Calculated properties

According to r2SCAN, oxygen vacancy near the a-HfO2/a-InGa3Zn2O8 interface (a-InGa3Zn2O8 side, 2.5 Å from interface 1, local coordination 2 Ga + 1 In) (remark: one site in one model; one charge is only metastable; the glass itself may hold the carrier; includes a wider rearrangement of the stack; a lower structure may be missing; the same calculation in HSE06 missed its lab check) has a (+2/0) charge transition level above the VBM of amorphous InGa3Zn2O8 of 1.86 eV.
According to HSE06, O_i point defect near the interface of a-Al2O3 on a-InGa3Zn2O8 (1.6 Å deep in the amorphous InGa3Zn2O8 measured from interface #2, number of bonds: 1 to O for charge +2 e, 2 to Ga and 1 to Zn for charge -2 e) (remark: one site in one model; a metastable level; includes a wider rearrangement of the stack; this method missed its lab check) has a (-1/-2) charge transition level above the VBM of amorphous InGa3Zn2O8 of 1.26 eV, an Ec − E(-1/-2), amorphous InGa3Zn2O8 of 1.60 eV, a (-1/-2) charge transition level above the VBM of amorphous Al2O3 of 0.87 eV and an Ec − E(-1/-2), amorphous Al2O3 of 4.57 eV.